trigonal Zn2Cd2S3Se in P3m1, point defect Hg(Zn) (site 1 of 2), 1 in 8 by r2SCAN (remark: doubtful: it includes the strain energy of another functional's geometry) → substitution energy 1.41 eV
Ni4GeSi3 in R3, As substituting for Ge, 1 in 4 by PET-OMAD-S (machine-learned potential) → substitution energy 0.65 eV
orthorhombic Al6Cu5Ir in Pmmm, point defect Fe(Cu) (next to 8 Al, 5 Cu and 1 Ir), 1 in 10 by SevenNet-0 (machine-learned potential) (remark: doubtful: it relaxed to a cell whose proportions differ from the given one's by over 8%) → substitution energy -0.62 eV
Sc2AlInN4 in P2/m, Ti substituting for Al, 1 in 4 by SevenNet-l3i5 (machine-learned potential) → substitution energy -1.38 eV
RuNiSi4 in P4/mmm, Pd substituting for Ru, 1 in 4 by PET-OMat-S (machine-learned potential) → substitution energy 0.14 eV
CuPt-ordered GaAs0.5Sb0.5, point defect Hg(Ga) (next to 3 As and 1 Sb), 1 in 14 by r2SCAN → substitution energy 1.03 eV
Nb6BiSb in Pm-3, Sn substituting for Sb, 1 in 4 by PBEsol → substitution energy 0.43 eV
orthorhombic ordered Ge0.75Si0.25O2 in Pmmm, point defect Sb(Ge) (site 3 of 3), 1 in 12 by PET-OMAD-S+D3(BJ) (machine-learned potential) → substitution energy 2.51 eV
orthorhombic Sn4MgGeO6 in Pmm2, point defect N(O) (next to 2 Mg), 1 in 12 by SevenNet-0 (machine-learned potential) (remark: doubtful: it includes the strain energy of another functional's geometry) → substitution energy 3.87 eV
trigonal MoTiS2Se2 in P3m1, point defect P(Se) (next to 3 Ti), 1 in 8 by r²SCAN+rVV10 (remark: doubtful: it includes the strain energy of another functional's geometry) → substitution energy 1.94 eV
trigonal Pb3S2Te in P-3m1, point defect Se(Te), 1 in 4 by PET-OMat-S (machine-learned potential) → substitution energy -0.32 eV
damiaoite (In2Pt), point defect Sn(In), 1 in 16 by PBEsol → substitution energy -0.11 eV
hexagonal NbSiC2 in P63mc, point defect Sc(Nb), 1 in 8 by PBEsol (remark: doubtful: it includes the strain energy of another functional's geometry) → substitution energy -0.60 eV
IrPtO4 in Cmmm, Cl substituting for O (next to 1 Ir and 2 Pt), 1 in 16 by SevenNet-l3i5 (machine-learned potential) → substitution energy 2.56 eV
WGe2 in I4/mmm, Al substituting for Ge, 1 in 18 by MACE-MPA-0 (machine-learned potential) → substitution energy -0.61 eV
tetragonal Al6WTi in P4/mmm, point defect Mo(W), 1 in 4 by AM05 (remark: doubtful: it includes the strain energy of another functional's geometry) → substitution energy -0.65 eV
monoclinic ordered PtGe0.5Si0.5 in Pm, point defect Sb(Ge) (site 4 of 4), 1 in 8 by LDA (remark: doubtful: it includes the strain energy of another functional's geometry) → substitution energy 1.01 eV
rhombohedral ordered Sn0.5Ge0.5Te in R3m, point defect Sb(Ge) (site 1 of 2), 1 in 8 by LAK (remark: doubtful: it includes the strain energy of another functional's geometry) → substitution energy 0.63 eV
eta2-AlCu in C2/m, Ag substituting for Cu (site 3 of 3), 1 in 15 by r2SCAN → substitution energy 0.78 eV
Li2ZrTeO6 in R3, Hg substituting for Li (site 2 of 2), 1 in 8 by r2SCAN (remark: doubtful) → substitution energy 5.91 eV
monoclinic Ta3Hf2C5 in C2/m, point defect P(C) (next to 6 Hf), 1 in 15 by PBEsol → substitution energy 1.14 eV
orthorhombic ordered Sn0.5Si0.5O2 in Cmmm, point defect Cl(O) (3-fold site), 1 in 16 by SevenNet-l3i5 (machine-learned potential) → substitution energy 4.97 eV
rhombohedral W2CTa in R-3m, point defect In(Ta), 1 in 7 by r2SCAN → substitution energy 0.38 eV
tetragonal ordered Mg0.5Zn0.5O in P4/mmm, point defect La(Mg), 1 in 8 by optB86b-vdW (remark: doubtful: it includes the strain energy of another functional's geometry) → substitution energy 1.37 eV
monoclinic ordered Ga0.6Al0.4As in Cm, point defect Si(Ga) (site 2 of 2), 1 in 9 by PBE (remark: doubtful) → substitution energy 1.41 eV
tetragonal ThOSe in P4/nmm, point defect Te(Se), 1 in 8 by r²SCAN+rVV10 → substitution energy 1.32 eV
rhombohedral MnS in R-3m, point defect Se(S), 1 in 14 by SevenNet-l3i5 (machine-learned potential) → substitution energy 0.44 eV
Cu2InGaSe4 in I-4, Mg substituting for Cu (site 1 of 2), 1 in 8 by PET-OMAD-S (machine-learned potential) → substitution energy -1.33 eV
tetragonal HfO2 in P42/nmc, point defect Ta(Hf), under +0.5% of biaxial strain in the (001) plane, 1 in 8 by PBE (remark: doubtful: it includes the strain energy of another functional's geometry) → substitution energy 3.68 eV
zinc-blende ZnS in F-43m, I substituting for S, 1 in 16 by PBE (remark: doubtful: it includes the strain energy of another functional's geometry) → substitution energy 2.61 eV
rhombohedral PtPdSTe in R3m, point defect Sb(S), 1 in 7 by r²SCAN+D3(BJ) → substitution energy -0.12 eV
Ni, point defect Fe(Ni), 1 in 27 by MACE-MPA-0 (machine-learned potential) → substitution energy -0.30 eV